{"formula": "VMnCuO₄", "sg": "Cmcm", "case": "element: Mn", "xc": "r2SCAN+U+V", "average linear-response Hubbard U (r2SCAN) [eV]": 6.51, "average metal–ligand intersite Hubbard V from linear response (r2SCAN) [eV]": 1.07}